Computed values

a-InGaZnO (In:Ga:Zn = 4:2:3), Zn atom (bonded to 4 O; 2.35 Å from the defect) at interstitial H (charge +1; as a hydroxyl; nearest metals Zn at 2.3 Å, Zn at 2.6 Å, Zn at 2.7 Å, In at 2.8 Å and In at 2.8 Å) | r²SCAN (remark: such values missed their lab check; a learned potential made the glass) | C_Q(⁶⁷Zn): -13.4 MHz | η (EFG): 0.82
amorphous In-Ga-Zn oxide (In:Ga:Zn = 5:1:3), Zn atom (bonded to 4 O; 2.47 Å from the defect) at an O vacancy holding two H (charge +2; as one H on metal and a hydroxyl; the missing O was bonded to 3 In and 1 Ga; nearest metals Ga at 1.8 Å, In at 2.3 Å, In at 2.3 Å, In at 2.3 Å and In at 3.5 Å) | LAK on r²SCAN geometries (remark: such values missed their lab check; a learned potential made the glass) | C_Q(⁶⁷Zn): 16.5 MHz